Simulation summary

compound & case & functional & remark & result \\
\hline
the reaction HCHO* → HCO* + H* on Ru(0001) precovered with 2.9 tmm per nm² & 1.02 nm² cell, tmm: trimethylenemethane & harmonic transition-state theory on optB88-vdW//rev-vdW-DF2 & the same calculation in rev-vdW-DF2 missed its lab check on clean surfaces' barriers & decadic logarithm of the forward rate coefficient in s⁻¹ at 200 °C 11.6; decadic logarithm of the forward rate coefficient in s⁻¹ at 300 °C 11.9; decadic logarithm of the forward rate coefficient in s⁻¹ at 400 °C 12.1 \\
reaction NiCp2* → Ni(cyclo[CCHCHCHCH])(Cp)* + H* on Ni/Si-terminated NiSi(111) precovered with 2.6 N(CH3)2 per nm² & A = 1.54 nm² & harmonic transition-state theory on optB88-vdW//rev-vdW-DF2 & the same calculation in rev-vdW-DF2 missed its lab check on clean surfaces' barriers; may be too fast, as any rise to the separated fragments isn't counted & decadic logarithm of the forward rate coefficient in s⁻¹ at 200 °C 8.0; decadic logarithm of the forward rate coefficient in s⁻¹ at 300 °C 9.0; decadic logarithm of the forward rate coefficient in s⁻¹ at 400 °C 9.8 \\
surface step AlCl₃* + CuCl* → AlCl₄* + Cu* on the Al/Cu-terminated (001) surface of η2-CuAl, indexed with b < c < a & - & harmonic transition-state theory on optB88-vdW//rev-vdW-DF2 & the same calculation in rev-vdW-DF2 missed its lab check on barriers; only an estimate, as no saddle converged; further bonds break past the saddle & log10 of the forward reaction rate per site in s⁻¹ at unit coverages and 200 °C 6.5; log10 of the forward reaction rate per site in s⁻¹ at unit coverages and 300 °C 7.6; log10 of the forward reaction rate per site in s⁻¹ at unit coverages and 400 °C 8.3; base-10 logarithm of the per-site reverse rate constant in s⁻¹ at 300 °C and unit coverages 12.2 \\
on-surface decomposition of Al(CH$_{3}$CH(CH$_{2}$)CH$_{3}$)3I* to Al(CH$_{3}$CH(CH$_{2}$)CH$_{3}$)2I* and CH$_{3}$CH(CH$_{2}$)CH$_{3}$* on the Al-terminated D023 ZrAl$_{3}$(110) slab & - & harmonic transition-state theory on RPBE//rev-vdW-DF2 & an adsorbate has partly split; an earlier saddle may be higher; the saddle is mainly another motion than the bond's breaking & decadic logarithm of the forward rate coefficient in s⁻¹ at 200 °C 0.3; decadic logarithm of the forward rate coefficient in s⁻¹ at 300 °C 2.4; decadic logarithm of the forward rate coefficient in s⁻¹ at 400 °C 3.8 \\
surface reaction TiF$_{4}$* + SiH$_{3}$* ⟶ TiF$_{3}$* + SiH$_{3}$F* on the Si/Ti-terminated Ti$_{5}$Si$_{3}$(0001) slab & - & harmonic transition-state theory on optB88-vdW//rev-vdW-DF2 & the same calculation in rev-vdW-DF2 missed its lab check on barriers; the program warned about an electronic state; only an estimate, as no saddle converged & log10 of the forward reaction rate per site in s⁻¹ at unit coverages and 200 °C 3.5; log10 of the forward reaction rate per site in s⁻¹ at unit coverages and 300 °C 5.2; log10 of the forward reaction rate per site in s⁻¹ at unit coverages and 400 °C 6.4; base-10 logarithm of the per-site reverse rate constant in s⁻¹ at 300 °C and unit coverages 4.8 \\
surface reaction SiBr$_{3}$Cl(a) → SiBr$_{3}$(a) + Cl(a) on the Si termination of hexagonal MoSi$_{2}$(10$\bar{1}$1) & - & harmonic transition-state theory on optB88-vdW//rev-vdW-DF2 & the same calculation in rev-vdW-DF2 missed its lab check on barriers; the surface itself rearranges & decadic logarithm of the forward rate coefficient in s⁻¹ at 200 °C 4.1; decadic logarithm of the forward rate coefficient in s⁻¹ at 300 °C 5.6; decadic logarithm of the forward rate coefficient in s⁻¹ at 400 °C 6.7; base-10 logarithm of the per-site reverse rate constant in s⁻¹ at 300 °C and unit coverages -1.9; log10 of the reactive sticking coefficient at 300 °C -6.1 \\
the reaction Ni(Me-amd)* → Ni(CH3NC(CH3)NCH2)* + H* on Al-terminated Ni2Al3(10-11) & Me-amd: N,N'-dimethylacetamidinate & harmonic transition-state theory on rev-vdW-DF2 & this method missed its lab check on barriers; the barrier may be too low, as DFT didn't follow the whole path & decadic logarithm of the forward rate coefficient in s⁻¹ at 200 °C 7.1; decadic logarithm of the forward rate coefficient in s⁻¹ at 300 °C 8.1; decadic logarithm of the forward rate coefficient in s⁻¹ at 400 °C 8.8; base-10 logarithm of the per-site reverse rate constant in s⁻¹ at 300 °C and unit coverages 5.1 \\
elementary step Rh(CH$_{2}$CHCH$_{2}$)$_{3}$* → Rh(CH$_{2}$CHCH$_{2}$)$_{2}$(CH$_{2}$CHCH)* + H* on CO-covered Rh(211) with 7.3 preadsorbed CO per nm² & A = 1.78 nm² & harmonic transition-state theory on RPBE//rev-vdW-DF2 & an adsorbed state may be short-lived; the barrier may be too high, as the path starts above the reactants' lowest state; may be too fast, as any rise to the separated fragments isn't counted; the reactant is unbound in this method, so this means little & decadic logarithm of the forward rate coefficient in s⁻¹ at 200 °C 0.8; decadic logarithm of the forward rate coefficient in s⁻¹ at 300 °C 2.8; decadic logarithm of the forward rate coefficient in s⁻¹ at 400 °C 4.3 \\
reaction CN* → C* + N* on Ir(211) precovered with 3.7 CHC per nm² & A = 1.09 nm² & harmonic transition-state theory on r2SCAN+rVV10//rev-vdW-DF2 & the same calculation in rev-vdW-DF2 missed its lab check on clean surfaces' barriers; the barrier may be far too high, as the path may not begin at the reactant's lowest pose; the layer rearranges into a higher form than its reference, and a lower one may exist; the search may have missed a lower arrangement of the layer & decadic logarithm of the forward rate coefficient in s⁻¹ at 200 °C -10.4; decadic logarithm of the forward rate coefficient in s⁻¹ at 300 °C -6.4; decadic logarithm of the forward rate coefficient in s⁻¹ at 400 °C -3.7; base-10 logarithm of the per-site reverse rate constant in s⁻¹ at 300 °C and unit coverages -0.6 \\
the reaction Rh(CH2CHCH2)(CO)2* → Rh(CO)2* + CH2CHCH2* on Si-terminated MnP-type RhSi(011) (axes b < a < c) precovered with 20.2 Rh per nm² & 1.58 nm² cell & harmonic transition-state theory on rev-vdW-DF2 & this method missed its lab check on clean surfaces' barriers; an adsorbed state may be short-lived; it may split as it lands; the surface itself rearranges; may be too fast, as any rise to the separated fragments isn't counted & decadic logarithm of the forward rate coefficient in s⁻¹ at 200 °C 11.8; decadic logarithm of the forward rate coefficient in s⁻¹ at 300 °C 12.2; decadic logarithm of the forward rate coefficient in s⁻¹ at 400 °C 12.5 \\
reaction SiH3N(CH3)2* → N(CH3)2* + SiH3* on Si-terminated PtSi(011) (axes b < a < c) precovered with 3.8 CH2CHCH2 per nm² & A = 1.58 nm² & harmonic transition-state theory on rev-vdW-DF2 & this method missed its lab check on clean surfaces' barriers; may be too fast, as any rise to the separated fragments isn't counted & decadic logarithm of the forward rate coefficient in s⁻¹ at 200 °C 5.8; decadic logarithm of the forward rate coefficient in s⁻¹ at 300 °C 6.5; decadic logarithm of the forward rate coefficient in s⁻¹ at 400 °C 7.0 \\
dmap(ads) + CH$_{3}$CH$_{2}$OH(ads) → Hdmap(ads) + CH$_{3}$CH$_{2}$O(ads) on Ni(111) & Hdmap: 1-dimethylamino-2-propanol, dmap: 1-dimethylamino-2-propoxide & harmonic transition-state theory on optB88-vdW//rev-vdW-DF2 & the same calculation in rev-vdW-DF2 missed its lab check on barriers; the saddle has no imaginary mode on a rigid slab & log10 of the forward reaction rate per site in s⁻¹ at unit coverages and 200 °C 8.1; log10 of the forward reaction rate per site in s⁻¹ at unit coverages and 300 °C 8.7; log10 of the forward reaction rate per site in s⁻¹ at unit coverages and 400 °C 9.1; base-10 logarithm of the per-site reverse rate constant in s⁻¹ at 300 °C and unit coverages 10.1 \\
decomposition of SiH$_{3}$Cl* to SiH$_{2}$Cl* + H* over Co/Si-terminated CoSi(100) in the presence of coadsorbed PF$_{3}$ (4.3 nm⁻²) & A = 1.17 nm² & harmonic transition-state theory on RPBE//rev-vdW-DF2 & it may split as it lands & decadic logarithm of the forward rate coefficient in s⁻¹ at 200 °C 10.9; decadic logarithm of the forward rate coefficient in s⁻¹ at 300 °C 11.2; decadic logarithm of the forward rate coefficient in s⁻¹ at 400 °C 11.5 \\
reaction Pt(CH3)3(Cp)* + H* → Pt(CH3)3* + CpH* on Pt(111) & - & harmonic transition-state theory on r2SCAN+rVV10//rev-vdW-DF2 & the same calculation in rev-vdW-DF2 missed its lab check on barriers; only an estimate, as no saddle converged & log10 of the forward reaction rate per site in s⁻¹ at unit coverages and 200 °C 6.6; log10 of the forward reaction rate per site in s⁻¹ at unit coverages and 300 °C 7.9; log10 of the forward reaction rate per site in s⁻¹ at unit coverages and 400 °C 8.8; base-10 logarithm of the per-site reverse rate constant in s⁻¹ at 300 °C and unit coverages -11.1 \\
AlH(CH$_{3}$)$_{2}$F* → Al(CH$_{3}$)$_{2}$F* + H* on Al/Ru-terminated RuAl(110) & - & harmonic transition-state theory on optB88-vdW//rev-vdW-DF2 & the same calculation in rev-vdW-DF2 missed its lab check on barriers; the saddle has no imaginary mode on a rigid slab; the saddle is mainly another motion than the bond's breaking & decadic logarithm of the forward rate coefficient in s⁻¹ at 200 °C 12.3; decadic logarithm of the forward rate coefficient in s⁻¹ at 300 °C 12.3; decadic logarithm of the forward rate coefficient in s⁻¹ at 400 °C 12.3; base-10 logarithm of the per-site reverse rate constant in s⁻¹ at 300 °C and unit coverages 6.6 \\
elementary step HfF* → Hf* + F* over the Si-terminated (210) surface of HfSi (cell axes b < c < a) & - & harmonic transition-state theory on optB88-vdW//rev-vdW-DF2 & the same calculation in rev-vdW-DF2 missed its lab check on barriers & decadic logarithm of the forward rate coefficient in s⁻¹ at 200 °C -3.3; decadic logarithm of the forward rate coefficient in s⁻¹ at 300 °C -0.6; decadic logarithm of the forward rate coefficient in s⁻¹ at 400 °C 1.3; base-10 logarithm of the per-site reverse rate constant in s⁻¹ at 300 °C and unit coverages 7.9 \\
the reaction Ta(HN(CH3)2)(N(CH3)2)4N* → Ta(N(CH3)2)4N* + HN(CH3)2* on N-terminated ε-TaN(10-11) & - & harmonic transition-state theory on optB88-vdW//rev-vdW-DF2 & the same calculation in rev-vdW-DF2 missed its lab check on barriers & decadic logarithm of the forward rate coefficient in s⁻¹ at 200 °C 10.1; decadic logarithm of the forward rate coefficient in s⁻¹ at 300 °C 10.6; decadic logarithm of the forward rate coefficient in s⁻¹ at 400 °C 10.9 \\
adsorbed CH$_{3}$NCH$_{2}$CH(CH$_{3}$)O → adsorbed CH$_{3}$CHCH$_{2}$NCH$_{3}$ + adsorbed O on θ-CuAl$_{2}$(101) with Al/Cu termination & - & harmonic transition-state theory on rev-vdW-DF2 & this method missed its lab check on barriers & decadic logarithm of the forward rate coefficient in s⁻¹ at 200 °C 4.6; decadic logarithm of the forward rate coefficient in s⁻¹ at 300 °C 6.2; decadic logarithm of the forward rate coefficient in s⁻¹ at 400 °C 7.3 \\
the reaction MoO2I2* + H* → MoO2I* + HI* on Mo(111) & - & harmonic transition-state theory on r2SCAN+rVV10//rev-vdW-DF2 & the same calculation in rev-vdW-DF2 missed its lab check on barriers; a bond is so stretched that an adsorbate may be little more than its pieces; no saddle, and the path may rise further & log10 of the forward reaction rate per site in s⁻¹ at unit coverages and 200 °C -13.0; log10 of the forward reaction rate per site in s⁻¹ at unit coverages and 300 °C -8.3; log10 of the forward reaction rate per site in s⁻¹ at unit coverages and 400 °C -5.0 \\
the reaction CH3CHCHC* → CH3CCHC* + H* on Sc/Si-terminated ScSi(010) (axes c < a < b) & - & harmonic transition-state theory on RPBE//rev-vdW-DF2 & - & decadic logarithm of the forward rate coefficient in s⁻¹ at 200 °C 3.7; decadic logarithm of the forward rate coefficient in s⁻¹ at 300 °C 5.2; decadic logarithm of the forward rate coefficient in s⁻¹ at 400 °C 6.3; base-10 logarithm of the per-site reverse rate constant in s⁻¹ at 300 °C and unit coverages 3.6 \\
elementary step Al(CH$_{3}$)$_{2}$Cl* → Al(CH$_{3}$)$_{2}$* + Cl* on the Al/Ni-terminated NiAl(110) surface precovered by 3.0 Me-amd nm⁻² & 1.64 nm² cell, Me-amd: N,N'-dimethylacetamidinate & harmonic transition-state theory on RPBE//rev-vdW-DF2 & may be too fast, as any rise to the separated fragments isn't counted; the reactant is unbound in this method, so this means little & decadic logarithm of the forward rate coefficient in s⁻¹ at 200 °C -22.2; decadic logarithm of the forward rate coefficient in s⁻¹ at 300 °C -16.6; decadic logarithm of the forward rate coefficient in s⁻¹ at 400 °C -12.6 \\
splitting of CH$_{2}$OH* into CH$_{2}$* + OH* on the mixed cobalt/silicon-terminated CoSi$_{2}$(110) surface & - & harmonic transition-state theory on optB88-vdW//rev-vdW-DF2 & the same calculation in rev-vdW-DF2 missed its lab check on barriers & decadic logarithm of the forward rate coefficient in s⁻¹ at 200 °C 9.6; decadic logarithm of the forward rate coefficient in s⁻¹ at 300 °C 10.2; decadic logarithm of the forward rate coefficient in s⁻¹ at 400 °C 10.7; base-10 logarithm of the per-site reverse rate constant in s⁻¹ at 300 °C and unit coverages -3.4 \\
elementary step Mo(NH)F$_{4}$* + H* → Mo(NH)F$_{3}$* + HF* on β-Mo$_{2}$N(001) with mixed Mo/N termination & - & harmonic transition-state theory on optB88-vdW//rev-vdW-DF2 & the same calculation in rev-vdW-DF2 missed its lab check on barriers; only an estimate, as no saddle converged & log10 of the forward reaction rate per site in s⁻¹ at unit coverages and 200 °C -7.7; log10 of the forward reaction rate per site in s⁻¹ at unit coverages and 300 °C -3.9; log10 of the forward reaction rate per site in s⁻¹ at unit coverages and 400 °C -1.2 \\
reaction Ni(CH2CHCH2)(Cp)* → Ni(CH2CHCH2)* + (Cp)* on Ni-terminated δ-Ni2Si(100) (axes b < a < c) precovered with 1.9 CH2CHCH2 per nm² & A = 1.05 nm² & harmonic transition-state theory on rev-vdW-DF2 & this method missed its lab check on clean surfaces' barriers; the layer rearranges into a higher form than its reference, and a lower one may exist; an adsorbate's ring lies on the surface, and has nearly left its metal; may be too fast, as any rise to the separated fragments isn't counted & decadic logarithm of the forward rate coefficient in s⁻¹ at 200 °C 11.1; decadic logarithm of the forward rate coefficient in s⁻¹ at 300 °C 11.4; decadic logarithm of the forward rate coefficient in s⁻¹ at 400 °C 11.7 \\